Computed values

Cr₈Ir (No. 139) (+1.5% [001] uniaxial strain) was studied in AM05, where its density of states within about 0.2 eV of the Fermi energy equals 1.074 states/eV per atom. CoRuSc₄ (No. 123) was studied in PBEsol, where its density of states within about 0.2 eV of the Fermi energy equals 0.710 states/eV per atom, its spin polarization ratio near the Fermi energy equals -1.53 %, its largest on-site spin moment equals 0.684 μB, its magneto-crystalline anisotropy energy per atom (positive values indicate an easy axis) equals 0.000 meV atom⁻¹, its uniaxial magnetocrystalline anisotropy constant Ku (positive for easy axis) equals -0.002 MJ/m³ and its orbital magnetic moment of the most magnetic element equals 0.034 μB. V₈Zn (No. 139) (under uniaxial strain of +1% in the [100] direction, other dimensions fixed) was studied in r2SCAN (remark: doubtful: the average over energy may be far from the value at the Fermi level itself, and can even change the other way), where its density of states within about 0.2 eV of the Fermi energy equals 1.185 states/eV per atom. Co₃GePdSi₃ (No. 146) (P = 5 GPa) was studied in HSE06, where its density of states within about 0.2 eV of the Fermi energy equals 0.295 states/eV per atom.